Calculated properties

* zincblende PbSe: r2SCAN+rVV10 (remark: doubtful: it includes the strain energy of another functional's geometry) E − E_rocksalt 312.5 meV per atom
* MgO [F-43m]: DFT (PBEsol) E − E_rocksalt 149.9 meV per atom
* AgCl [P63mc]: GFN1-xTB (tight binding) E − E_rocksalt -41.15 meV per atom
* alpha-GeTe: DFT-LDA (remark: doubtful: it includes the strain energy of another functional's geometry) E − E_rocksalt -8.52 meV per atom
* hexagonal NbN [P6_3mc]: r2SCAN+rVV10 (remark: doubtful: it includes the strain energy of another functional's geometry) E − E_rocksalt 230.7 meV per atom